Computed values

Compound, Space group, Functional, Lattice parameter a [Å], Cell parameter along the c axis [Å], observed
sodium gold sulfide (Na3AuS2), R-3c, DFT (PBEsol), 7.616, 16.56, "a = 7.623, c = 16.672 Å (single crystal, X-ray diffraction)"